Computed values

Q: What does BEEF-vdW on rev-vdW-DF2 geometries give for an ordered monolayer of the amine C4H11N (R-NH2 → RNH2*, R = butyl) on adsorbate-free Ni(111) surface (surface density 3.85 molecules per nm², 1 in each cell) (remark: not checked against measurements; uncertain by about 0.2 μB)?
A: The change in the ferromagnetic slab's spin moment on coating is -0.2 μB per molecule.

Q: What does optB88-vdW on rev-vdW-DF2 geometries give for an ordered monolayer of the carboxylic acid C8H8O2 (R-COOH → RCOO* + ½ H2, R = benzyl) on bare Co(0001) (3.81 molecules per nm², 2 per cell) (remark: not checked against measurements; uncertain by about 0.2 μB)?
A: The change in the ferromagnetic slab's spin moment on coating is -0.1 μB per molecule.